Calculated properties

* orthorhombic Ag₂In₂HfTiS₈ [P222₁], (110) surface, slab: large: the study of adsorption in HSE06 (starting from r²SCAN+rVV10's structures) adsorption energy of CO by HSE06 -0.48 eV
* triclinic Li₂IrO₃ [P1̄], (001) surface: the study of adsorption in HSE06 (starting from r²SCAN's structures) adsorption energy of CO by HSE06 -1.10 eV
* tetragonal Ba₃Sc₂O₆ [I4/mmm], (001) surface, slab: large: the study of adsorption in HSE06 (starting from r²SCAN's structures) adsorption energy of CO by HSE06 -0.30 eV
* NaCuTe [P63/mmc], (0001) surface: the study of adsorption in HSE06 (starting from r²SCAN's structures) adsorption energy of CO by HSE06 -0.36 eV
* Ca3GeI2 [C2/m], (010) surface: the study of adsorption in HSE06 (starting from r²SCAN+rVV10's structures) adsorption energy of CO by HSE06 -1.78 eV
* orthorhombic Ba₂Sr₂Sn₃O₁₀ [Cmce], (010) surface, slab: large: the study of adsorption in HSE06 (starting from r²SCAN+rVV10's structures) adsorption energy of CO by HSE06 -0.63 eV
* tetragonal CdZnS₂ [P4̄m2], (112) surface: the study of adsorption in HSE06 (starting from r²SCAN's structures) adsorption energy of CO by HSE06 -0.23 eV
* monoclinic ReBr₃ [P2₁/m], (110) surface, slab: large: the study of adsorption in HSE06 (starting from r²SCAN+rVV10's structures) adsorption energy of CO by HSE06 -0.31 eV